r²SCAN+rVV10 predicts that SrMoF6 in #148 has a density of states within about 0.4 eV of the Fermi level of 0.460 states/eV per atom, a spin polarisation near the Fermi level of 100 % and a largest spin moment on one atom of 1.292 μB.
SCAN+rVV10 predicts that Al substituting for Ga in Ba2GaSn6 in Fm-3m (1 in 4) has a density of states within about 0.4 eV of the Fermi level of 0.514 states/eV per atom.
LDA (VWN) predicts that alpha-MoB2 in P6/mmm has a density of states within about 0.4 eV of the Fermi level of 0.489 states/eV per atom.
r²SCAN+SOC gives TiPt3Se8 in #164 a density of states within about 0.4 eV of the Fermi level of 0.229 states/eV per atom.